First-principles data

| Formula | Symmetry | System | Method | Remark | E<sub>surf</sub> [J/m^2] |
|---|---|---|---|---|---|
| B2 TiCo(110) | - | 8.4 Å film | vdW-DF | doubtful: it includes the strain energy of another functional's geometry | 1.83 |
| rock salt lutetium monobismuthide(001) | - | 6.2 Å film | PET-OMAD-S (machine-learned potential) | - | 0.34 |
| marcasite-type RuAs2 | Pnnm | (100) surface, 5.4 Å film | DFT (PBEsol) | - | 2.26 |
| MgZnO2 | R-3m | (11-20) surface, 7.6 Å film | MACE-MPA-0 (machine-learned potential) | - | 1.72 |
| LiMg<sub>2</sub>(10-10) | P-3m1, no. 164 | 5.5 Å film | DFT (PBEsol) | - | 0.66 |
| Li2HfF6 | P-31m | (11-20) surface, 10.1 Å film | DFT (PBE) | - | 0.84 |
| WGeSi(110) | I4mm, no. 107 | 6.9 Å film | DFT (PBE) | doubtful: it includes the strain energy of another functional's geometry | 1.90 |
| ordered Cd<sub>0.5</sub>Zn<sub>0.5</sub>Se(11-20) | R3m, no. 160 | 16.8 Å film | Stillinger-Weber (force field) | - | 0.82 |